Calculated properties

formula & system & method & remark & result \\
\hline
the reaction SiH2Cl2* → SiHCl2* + H* on Ru/Si-terminated CsCl-type RuSi(110) precovered with 3.1 PF3 per nm² & 0.97 nm² cell & rev-vdW-DF2 & - & d$_{TS}$(Si-H), breaking bond 3.15 Å; absolute value of the transition-state imaginary frequency, frozen slab 442 1/cm; q$_{ads}$(TS), net Bader charge -0.25 e; change in forward activation energy on including zero-point energy -0.06 eV \\
elementary step cyclo[C(CH$_{3}$)(SiH$_{3}$)CHCHCHCH]* → cyclo[C(CH$_{3}$)(SiH$_{2}$)CHCHCHCH]* + H* on Si-terminated HfSi (210), axes b < c < a & - & rev-vdW-DF2 & - & d$_{TS}$(Si-H), breaking bond 2.11 Å; absolute value of the transition-state imaginary frequency, frozen slab 630 1/cm; q$_{ads}$(TS), net Bader charge -1.74 e; change in forward activation energy on including zero-point energy -0.12 eV \\
decomposition of SiH$_{3}$Cl* to SiH$_{2}$Cl* + H* over silicon-terminated tetragonal WSi$_{2}$(112) with preadsorbed oxygen (12.9 atoms/nm²) & 1.24 nm² cell & rev-vdW-DF2 & the surface itself rearranges; may include a further rebuilding of the surface & d$_{TS}$(Si-H), breaking bond 2.07 Å; absolute value of the transition-state imaginary frequency, frozen slab 1084 1/cm; q$_{ads}$(TS), net Bader charge -0.40 e; change in forward activation energy on including zero-point energy -0.07 eV \\
the reaction Si2H6* → SiH3SiH2* + H* on Rh(111) precovered with 11.9 F per nm² & 1.01 nm² cell & rev-vdW-DF2 & the saddle has no imaginary mode on a rigid slab; a reactant or product has no intact minimum & d$_{TS}$(Si-H), breaking bond 2.33 Å; q$_{ads}$(TS), net Bader charge 0.86 e; change in forward activation energy on including zero-point energy -0.05 eV \\
splitting of surface-bound SiH$_{3}$Cl into adsorbed SiH$_{2}$Cl and one hydrogen adatom on the silicon-terminated (110) face of Mo$_{3}$Si precovered with 7.4 bromine atoms per square nanometer & 1.35 nm² cell & rev-vdW-DF2 & the layer rearranges into a higher form than its reference, and a lower one may exist & d$_{TS}$(Si-H), breaking bond 2.07 Å; absolute value of the transition-state imaginary frequency, frozen slab 410 1/cm; q$_{ads}$(TS), net Bader charge -0.36 e; change in forward activation energy on including zero-point energy -0.06 eV \\
the reaction SiH4* → SiH3* + H* on Mo(321) precovered with 6.3 I per nm² & 1.11 nm² cell & rev-vdW-DF2 & - & d$_{TS}$(Si-H), breaking bond 1.86 Å; absolute value of the transition-state imaginary frequency, frozen slab 374 1/cm; q$_{ads}$(TS), net Bader charge -0.66 e \\
decomposition of SiHCl$_{3}$* to SiCl$_{3}$* + H* over silicon-terminated tetragonal MoSi$_{2}$(112) with preadsorbed fluorine (14.5 atoms/nm²) & 1.24 nm² cell & rev-vdW-DF2 & the layer has a lower arrangement that the search missed; the surface itself rearranges; the layer rearranges into a higher form than its reference, and a lower one may exist; may include a further rebuilding of the surface & d$_{TS}$(Si-H), breaking bond 2.03 Å; absolute value of the transition-state imaginary frequency, frozen slab 701 1/cm; q$_{ads}$(TS), net Bader charge -0.19 e; change in forward activation energy on including zero-point energy -0.08 eV \\
dissociation of surface-bound SiH$_{2}$N(C(CH$_{3}$)(NCH$_{3}$))(CH$_{3}$) into surface-bound SiHN(C(CH$_{3}$)(NCH$_{3}$))(CH$_{3}$) and H on Ni/Si-terminated NiSi(010) (axes b < a < c) & - & rev-vdW-DF2 & the surface itself rearranges; the saddle is mainly another motion than the bond's breaking & d$_{TS}$(Si-H), breaking bond 1.77 Å; absolute value of the transition-state imaginary frequency, frozen slab 357 1/cm; q$_{ads}$(TS), net Bader charge -1.24 e; change in forward activation energy on including zero-point energy -0.04 eV \\
Si$_{2}$H$_{6}$* dissociation to SiH$_{3}$SiH$_{2}$* and H* on the Co/Si-terminated CoSi(100) surface at a preadsorbed PF$_{3}$ coverage of 4.3 nm⁻² & 1.17 nm² cell & rev-vdW-DF2 & - & d$_{TS}$(Si-H), breaking bond 2.27 Å; absolute value of the transition-state imaginary frequency, frozen slab 375 1/cm; q$_{ads}$(TS), net Bader charge 0.07 e; change in forward activation energy on including zero-point energy -0.07 eV \\
SiH$_{3}$Cl* → SiH$_{2}$Cl* + H* on the Ni-terminated (100) surface of δ-Ni$_{2}$Si (b < a < c setting) with 2.9 PF$_{3}$/nm² preadsorbed & 1.05 nm² cell & rev-vdW-DF2 & - & d$_{TS}$(Si-H), breaking bond 1.98 Å; absolute value of the transition-state imaginary frequency, frozen slab 216 1/cm; q$_{ads}$(TS), net Bader charge 0.02 e; change in forward activation energy on including zero-point energy -0.03 eV \\